First-principles data

We ran r2SCAN meta-GGA on ZrTiMo2C4 [C2/m] and found that its formation energy is -0.6 eV per atom.
When Rb2ThAg2Se4 [C2/m, no. 12] is calculated with HSE06 hybrid DFT (remark: doubtful: it includes the strain energy of another functional's geometry), the formation energy is -1.3 eV per atom.
We ran BEEF-vdW on Ca2Pt2Cd [Immm, no. 71] (remark: doubtful: it includes the strain energy of another functional's geometry) and found that its formation energy is -0.8 eV per atom.
We ran r2SCAN meta-GGA on PdNi2AuIn6 [Pm, no. 6] and found that its formation energy is -0.3 eV per atom.
We ran HSE06 hybrid DFT on InAl4P4As [R3m] and found that its formation energy is -0.6 eV per atom.
We ran r²SCAN+D3(BJ) on Magnéli phase Ti6O11 (remark: doubtful: it includes the strain energy of another functional's geometry) and found that its formation energy is -3.3 eV per atom. In experiments on it, the formation enthalpy is -5248.1 kJ/mol (298 K).
When PtNi3Al4 [I4/mmm, no. 139] is calculated with DFT (PBEsol), the formation energy is -0.7 eV per atom.
When Sr2ZnSeO6 [Fm-3m, no. 225] is calculated with r2SCAN meta-GGA, the formation energy is -2.0 eV per atom.
We ran DFT (PBEsol) on wolframite-type GaTaO4 [P2/c, no. 13] and found that its formation energy is -2.5 eV per atom.
When TiV2Se6 [C2/m] is calculated with DFT-LDA (remark: doubtful: it includes the strain energy of another functional's geometry), the formation energy is -0.8 eV per atom.
We ran DFT-LDA on Hf2Ni2Au [P4/mbm] (remark: doubtful: it includes the strain energy of another functional's geometry) and found that its formation energy is -0.6 eV per atom.
When Cr3Mo3Ge2 [R32, no. 155] is calculated with OFR2 (remark: doubtful: it includes the strain energy of another functional's geometry), the formation energy is -0.1 eV per atom.